crystal, case, theory, remark, result
bare Cu(111) slab, "reaction [C6H6N]* + Ir(MeCp)(chd) → MeCp* + [C6H6N]Ir(chd) (Ir(MeCp)(chd) = (1,3-cyclohexadiene)(methylcyclopentadienyl)iridium) at a full inhibitor layer of aniline (bound by aniline → C6H6N* + ½ H2; 5.4 per nm²), less one molecule per cell,, 1.48 nm² cell, gas at 10 Pa", transition-state theory on r2SCAN+rVV10, "not checked against measurements; an inhibitor lifts off the surface, over an unknown barrier; from a constrained structure, not a true saddle; includes a rearrangement of the surface; the products lie above the transition state; the top may be a constrained point on the way into the layer; with estimated vibrations", Arrhenius activation energy of the reaction from the adsorbed state at 250 °C 2.48 eV; log10 of the attempt frequency for reaction from the adsorbed state in s⁻¹ at 250 °C 13.8; log10 of the rate constant from the adsorbed state in s⁻¹ at 250 °C -10.1; log10 of the reverse rate constant in s⁻¹ at 250 °C 4.6; log10 of the reactive uptake coefficient at 250 °C -24.0
"TiN (100), bare", "reaction [CH3O]* + Ru(chd)(CO)3 → [CH3O]Ru(chd)(CO)2* + CO (Ru(chd)(CO)3 = tricarbonyl(1,3-cyclohexadiene)ruthenium) at a full inhibitor layer of trimethoxy(propyl)silane (bound by Si(nPr)(OMe)3 → SiC5H13O2* + CH3O*; 1.7 per nm²), less one molecule per cell,, 1.78 nm² cell", optB88-vdW//r2SCAN+rVV10, not checked against measurements; a spectator ligand has slipped on or left its metal, "transition-state energy relative to the separated reactants 1.70 eV; E_TS − E_IS, with the adsorbed state as initial state (IS) 2.74 eV; reaction energy before product desorption, relative to the separated reactants 1.19 eV; reaction energy to the fully separated products, referenced to the separated reactants 1.37 eV"
a-HfO2 (6.7 OH/nm²), "tetrakis(dimethylamido)hafnium adsorbed on a full inhibitor layer of benzoic acid (bound by PhCOOH + OH* → C7H5O2* + H2O; 5.0 per nm²), 1.19 nm² cell", transition-state theory on HSE06-D3(BJ)//r2SCAN+rVV10, not checked against measurements; one patch of a glass that a learned potential made; with estimated vibrations, base-10 logarithm of the rate constant for desorption of the intact molecule in s⁻¹ at 150 °C 11.0; base-10 logarithm of the rate constant for desorption of the intact molecule in s⁻¹ at 250 °C 12.5
bare Ru(0001) slab, "reaction C3H7O* + H2 → iPrOH + H* at a full inhibitor layer of isopropanol (bound by iPrOH → C3H7O* + ½ H2; 3.8 per nm²), 1.57 nm² cell, gas at 10 Pa", transition-state theory on r2SCAN+rVV10, this method missed its lab check on layers' densities and losses; a lower path may exist; the adsorbed molecule has a nearly broken bond, Arrhenius activation energy of the reaction from the adsorbed state at 250 °C 0.67 eV; log10 of the attempt frequency for reaction from the adsorbed state in s⁻¹ at 250 °C 12.7; log10 of the rate constant from the adsorbed state in s⁻¹ at 250 °C 6.3
bare W(110), "reaction SiH(NMe2)3 → Si(NMe2)3* + H* (SiH(NMe2)3 = tris(dimethylamino)silane) at a full inhibitor layer of butanethiol (bound by BuSH → C4H9S* + ½ H2; 6.1 per nm²), less one molecule per cell,, 1.48 nm² cell, gas at 10 Pa", transition-state theory on r2SCAN+rVV10, "not checked against measurements; from a constrained structure, not a true saddle; the inhibitors move aside, over an unknown barrier; the reference layer relaxed to a lower form; with estimated vibrations", Arrhenius activation energy of the reaction from the adsorbed state at 250 °C 3.85 eV; log10 of the attempt frequency for reaction from the adsorbed state in s⁻¹ at 250 °C 10.3; log10 of the rate constant from the adsorbed state in s⁻¹ at 250 °C -26.8; log10 of the reactive uptake coefficient at 250 °C -41.1
clean a-Al2O3 surface, "reaction [C6H6N]* + HfCl4 → Cl* + [C6H6N]HfCl3 at a full inhibitor layer of aniline (bound by aniline → C6H6N* + H*; 2.7 per nm²), 1.11 nm² cell, gas at 10 Pa", transition-state theory on rev-vdW-DF2//r2SCAN+rVV10, "not checked against measurements; from a constrained structure, not a true saddle; one patch of a glass that a learned potential made; the products lie above the transition state; with estimated vibrations", Arrhenius activation energy of the reaction from the adsorbed state at 250 °C 0.66 eV; log10 of the rate constant from the adsorbed state in s⁻¹ at 250 °C 6.8; log10 of the reactive uptake coefficient at 250 °C -2.5
a-SiO2 (4.1 OH/nm²), "reaction C4H11O2Si* + H2 → C4H12O2Si + H* at a full inhibitor layer of butyltrihydroxysilane (bound by Si(nBu)(OH)3 + H* → SiC4H11O2* + H2O; 2.8 per nm²), 1.45 nm² cell, gas at 10 Pa", transition-state theory on r2SCAN+rVV10, this method missed its lab check on layers' densities and losses; one patch of a glass that a learned potential made; the slab has a lower form, log10 of the desorption rate constant of the gaseous product in s⁻¹ at 250 °C 7.3; log10 of the reactive uptake coefficient at 250 °C -27.6
"native oxide of Co metal (wurtzite CoO(0001) model, 5.7 bridging OH groups per nm²)", "reaction O-H* + Ru(cymene)(chd) → O-Ru(chd)(cymene·H)* (Ru(cymene)(chd) = (1,3-cyclohexadiene)(p-cymene)ruthenium), 1.40 nm² cell", optB88-vdW//r2SCAN+rVV10, not checked against measurements; this method nearly closes the oxide's gap, "reaction energy before product desorption, relative to the separated reactants -0.52 eV"
copper native-oxide model Cu2O(100) (5.6 bridging OH nm⁻²) with the O-WF5* formed by O-H* + WF6 → O-WF5* + HF, "H2 adsorbed, 1.43 nm² cell", transition-state theory on HSE06-D3(BJ)//r2SCAN+rVV10, not checked against measurements, Arrhenius E_des for intact molecular desorption at 250 °C 0.02 eV; base-10 logarithm of the rate constant for desorption of the intact molecule in s⁻¹ at 150 °C 12.7; base-10 logarithm of the rate constant for desorption of the intact molecule in s⁻¹ at 250 °C 12.7; base-10 logarithm of the rate constant for desorption of the intact molecule in s⁻¹ at 350 °C 12.8; base-10 logarithm of the rate constant for desorption of the intact molecule in s⁻¹ at 450 °C 12.8
bare Mo(110) slab, "reaction [C8H17O3P]H* + MoCl5 → [C8H17O3P]MoCl4* + HCl at a full inhibitor layer of octylphosphonic acid (bound by OctPO3H2 → PC8H18O3* + ½ H2; 5.9 per nm²), 1.54 nm² cell, gas at 10 Pa", transition-state theory on r2SCAN+rVV10, "not checked against measurements; from a constrained structure, not a true saddle; the adsorbed precursor is ionized, so this holds only at about one per cell; with estimated vibrations", Arrhenius activation energy of the reaction from the adsorbed state at 400 °C 7.76 eV; log10 of the attempt frequency for reaction from the adsorbed state in s⁻¹ at 400 °C 12.0; log10 of the rate constant from the adsorbed state in s⁻¹ at 400 °C -46.1
hydrogen-passivated Si0.5Ge0.5(100)-(2×1) surface with a single H on every dimer atom, "reaction Ge-H* + MoOCl4 → Ge-MoOCl3* + HCl, 1.22 nm² cell, gas at 10 Pa", transition-state theory on rev-vdW-DF2//r2SCAN+rVV10, this method missed its lab check on sticking probabilities; an electron probably moves on adsorption; one random arrangement of the alloy; with estimated vibrations, Arrhenius activation energy of the reaction from the adsorbed state at 250 °C 0.82 eV; log10 of the rate constant from the adsorbed state in s⁻¹ at 250 °C 5.2
"disordered RuO2 layer on Ru(0001), with 3.8 OH per nm² (a model of ruthenium's native oxide)", "reaction O-H* + Ru(EtCp)2 → O-Ru(EtCp)* + EtCpH (Ru(EtCp)2 = bis(ethylcyclopentadienyl)ruthenium) at a full inhibitor layer of butanethiol (bound by BuSH + OH* → C4H9S* + H2O; 3.8 per nm²), less one molecule per cell,, 1.57 nm² cell, gas at 10 Pa", transition-state theory on r2SCAN+rVV10, not checked against measurements; a spectator ligand has slipped on or left its metal; an unconfirmed saddle; one patch of a glass that a learned potential made; the reference layer relaxed to a lower form; with estimated vibrations, log10 of the attempt frequency for reaction from the adsorbed state in s⁻¹ at 250 °C 12.6; log10 of the rate constant from the adsorbed state in s⁻¹ at 250 °C -22.3